Calculations on vacancy-mediated Au diffusion in ZrC (zirconium carbide) (Fm-3m) (substitutional on the Zr site, paired with V_Zr) with RPBE on r2SCAN geometries (remark: not checked against measurements; an upper bound; a lower path may be missing; activation energies built on it missed their lab check) yield an activation energy for migration in three dimensions of 5.21 eV and an energy of the highest solute–vacancy exchange transition state above the lowest-energy solute–vacancy pair of 4.19 eV.
Calculations on intermetallic Pd2Al3 (P-3m1) (D5₁₃, tension along [10-10] with the transverse and shear stresses relaxed to zero) with PBEsol (remark: the same calculation in r2SCAN missed its lab check) yield an ideal tensile strength (ITS, first local maximum in true stress) of 14.5 GPa.